1. beta-NaS, at 2 GPa: DFT-PBEsol hole mass (harmonic mean over directions) 0.870 m_e
2. InGa3Se4 [P3m1]: revTPSS hole mass (harmonic mean over directions) 0.195 m_e
3. xanthoconite (Ag3AsS3), -3% uniaxial strain along [001]: PBE+D3 hole mass (harmonic mean over directions) 1.417 m_e
4. HfSnGeSi3N8 [Pm], at 3 GPa: DFT-PBE (remark: doubtful) hole mass (harmonic mean over directions) 1.523 m_e
5. InAl3P2As2 [Pm], +2.4% biaxial strain in the (001) plane, other dimensions held: DFT (LDA) hole mass (harmonic mean over directions) 0.167 m_e
6. PbMgSeTe [P3m1], on the lattice of PbCdSeTe: WC hole mass (harmonic mean over directions) 0.464 m_e
7. Y2ScAlO6 [P-6m2]: WC hole mass (harmonic mean over directions) 1.400 m_e
8. β-quartz GeO2, at 4 GPa: DFT-r2SCAN (remark: doubtful) hole mass (harmonic mean over directions) 3.477 m_e
9. ZrGe3O8 [C222], -0.5% biaxial strain in the (001) plane: DFT-PBE hole mass (harmonic mean over directions) 2.688 m_e, energy relative to the unstrained cell 0.495 meV/atom, mean in-plane stress, positive in tension -1.118 GPa
10. PbGeSiN4 [Pm]: GLLB-SC (remark: doubtful) hole mass (harmonic mean over directions) 1.609 m_e
11. grattarolaite (Fe3PO7) [R3m], -2.4% biaxial strain in the (0001) plane: LDA+U (remark: not the ground state; doubtful) hole mass (harmonic mean over directions) 1.821 m_e
12. Al2ScIn3N6 [C2]: DFT-r2SCAN hole mass (harmonic mean over directions) 0.595 m_e